First-principles data

| Crystal | Symmetry | Method | Remark | V/N [Å3/atom] |
|---|---|---|---|---|
| Li3OsO4 | C2/m | SevenNet-l3i5 (machine-learned potential) | not the ground state | 9.4 |